Simulation summary

formula	space group	case	method	remark	result
Ti3Sn	Pm-3m	Au substituting for Sn, 1 in 8	r2SCAN+D3(BJ)	doubtful: it includes the strain energy of another functional's geometry	substitution energy E<sub>sub</sub> 0.1 eV
eta-Ti<sub>3</sub>Cu<sub>3</sub>O	-	Se incorporated on the O sublattice, substitution level 1/4	DFT (r2SCAN)	-	substitution energy E<sub>sub</sub> 5.4 eV
layered hexagonal MgMoN<sub>2</sub>	-	La incorporated on the Mo sublattice, substitution level 1/8	DFT (r2SCAN)	-	a 2.988 Å; unit-cell edge length c 10.55 Å; average distance from the impurity site to the 6 nearest atoms 2.320 Å; relative change in volume per atom 5.753 %
rock-salt PbSe	Fm-3m	Zr incorporated on the Pb sublattice, substitution level 1/16	MS-PBEl	doubtful: it includes the strain energy of another functional's geometry	substitution energy E<sub>sub</sub> -0.7 eV